Computed values

## Ca1 La1 Se1 Te1 (R3m, #160)
DFT-HSE06 results
theoretical band gap: 0.0 eV

## Al1 In1 Mg1 Te4 (I4̄, #82), +1% uniaxial strain along [100]
DFT-HSE06 results
theoretical band gap: 2.3 eV

## ordered Si₁.₅Ge₀.₅C₃ (Cm, #8), +1.5% biaxial strain in the (100) plane, other dimensions held
rev-vdW-DF2 results
theoretical band gap: 1.0 eV

## InMoO4F (C2/m), -1.5% uniaxial strain along [001]
DFT-HSE06 results
theoretical band gap: 5.5 eV

## Ag2 Mg1 Te2 (P3̄m1, #164)
DFT-HSE06 results
theoretical band gap: 1.2 eV

## Au1 Cu4 Hf1 (F4̄3m, #216), +2% biaxial strain in the (001) plane
DFT-PBEsol results
theoretical band gap: 0.0 eV

## Bi1 La1 S1 Sr1 (R3m, #160)
AM05 results
remark: doubtful: the gap is so narrow that the bands may be crossed or inverted
theoretical band gap: 0.0 eV

## RhNiZn2 (I4/mmm)
DFT-PBEsol results
theoretical band gap: 0.0 eV

## ordered Si₀.₅Ge₀.₁₂₅Sn₀.₃₇₅ (Cm, #8), -1% uniaxial strain along [100]
DFT-HSE06 results
theoretical band gap: 0.3 eV

## Ge1 O4 Zr1 (I4₁/amd, #141), +1% biaxial strain in the (001) plane
DD-r²SCANH results
theoretical band gap: 7.4 eV

## ordered Ba₀.₇₅Ca₀.₂₅Te (Cmmm, #65)
DFT-HSE06 results
theoretical band gap: 2.3 eV

## Al3 B1 P4 (P4̄m2, #115), on the lattice of Ga3BP4
DFT-HSE06 results
theoretical band gap: 1.7 eV